MnFe₃ intermetallic in Pmm2, orthorhombic, under biaxial strain of +1.6% in the (010) plane
functional: PW91
density of states within about 0.2 eV of the Fermi level: 1.124 states/eV per atom
mean Fermi velocity: 3.001 10⁵ m/s
energy relative to the unstrained cell: 8.697 meV/atom
mean in-plane stress, positive in tension: 8.448 GPa

Fe₅Co₂Pt₂Ni intermetallic in P4/mmm, tetragonal
functional: DFT (PBEsol)
density of states within about 0.2 eV of the Fermi level: 0.808 states/eV per atom
spin polarisation near the Fermi level: -54.53 %
largest spin moment on one atom: 2.746 μB

Ni₃Cu₃Sn₂ intermetallic in Pm, monoclinic, -2% [100] uniaxial strain
functional: DFT (LDA)
volume: 12.6 Å³/atom

ordered Mg₀.₃₇₅Cd₀.₁₂₅Zn₀.₅Se in Pm, monoclinic
functional: MACE-MPA-0 (machine-learned potential)
formation energy: -0.90 eV/atom

WSe3 in P4/mbm, +0.75% biaxial strain in the (001) plane
functional: PBE+D3(BJ)
energy relative to the unstrained cell: 0.173 meV/atom
mean in-plane stress, positive in tension: 0.142 GPa

ordered Sc₀.₅Ga₀.₂₅Al₀.₂₅N in Imm2, orthorhombic
functional: DFT (r2SCAN)
remark: doubtful
electron effective mass: 0.32 m_e

CuRu₂P₂I₂ in F4̄3m, cubic, +1% [111] uniaxial strain
functional: DFT (PBE)
volume: 21.5 Å³/atom

hafnium tungsten oxide (HfWO₅) in Pmn2₁, orthorhombic, at 2.5 GPa
functional: DFT (LDA)
volume: 13.6 Å³/atom